cubic Mo2TiV (space group F-43m, cubic) / r2SCAN / formation energy -0.07 eV per atom
Sc2Ir5GaSi2 (space group P4/mbm) / r2SCAN / formation energy -0.94 eV per atom
RbUBr5 (space group C2/c) / r2SCAN+U / formation energy -1.74 eV per atom
Cs5Sb2I2 (space group Cmce) / r2SCAN+rVV10 / formation energy -1.12 eV per atom
monoclinic Li2S6Sc2Ti (space group C2/m, monoclinic) / r2SCAN / formation energy -1.86 eV per atom
triclinic C18H28CoN14O2S2 (space group P-1, triclinic) / r2SCAN+rVV10 / formation energy -0.12 eV per atom
rhombohedral Br8K3Na3Sn (space group R-3m, rhombohedral) / r2SCAN+rVV10 / formation energy -1.66 eV per atom
tetragonal CoNi8 (space group I4/mmm, tetragonal) / r2SCAN / formation energy -0.01 eV per atom
orthorhombic CaGa2MgPd (space group Imm2, orthorhombic) / r2SCAN / formation energy -0.57 eV per atom
CaGdCuTeSe2 (space group Cmcm) / r2SCAN+rVV10 / formation energy -1.58 eV per atom
hexagonal Ag3In (space group P63/mmc, hexagonal) / r2SCAN / formation energy -0.05 eV per atom
hexagonal AgIn3Rh2Y3 (space group P-62m, hexagonal) / r2SCAN / formation energy -0.72 eV per atom
cubic I8K6Pb (space group Fm-3m, cubic) / r2SCAN+rVV10 / formation energy -1.50 eV per atom
trigonal CsCuFI (space group P3m1, trigonal) / r2SCAN+rVV10 / formation energy -1.53 eV per atom
tetragonal GeHfZn (space group I4/mmm, tetragonal) / r2SCAN / formation energy -0.46 eV per atom
rhombohedral Br6Cu2Hf (space group R-3, rhombohedral) / r2SCAN+rVV10 / formation energy -1.00 eV per atom
monoclinic F6GdK3 (space group P21/c, monoclinic) / r2SCAN / formation energy -3.53 eV per atom
monoclinic CoGa2Zr2 (space group C2/m, monoclinic) / r2SCAN / formation energy -0.55 eV per atom
Ni3Bi2 (space group Ibam) / r2SCAN / formation energy 0.11 eV per atom
monoclinic AuBa8Mg2 (space group C2/m, monoclinic) / r2SCAN / formation energy -0.15 eV per atom
orthorhombic SbSe3Y4 (space group Cmmm, orthorhombic) / r2SCAN+rVV10 / formation energy -1.88 eV per atom
Ca2Cu3AuGa4 (space group P-4m2) / r2SCAN / formation energy -0.40 eV per atom
rhombohedral I6MnPbRb2 (space group R-3, rhombohedral) / r2SCAN+U+rVV10 / formation energy -1.13 eV per atom
tetragonal NScSnTi2 (space group P4/mmm, tetragonal) / r2SCAN / formation energy -1.07 eV per atom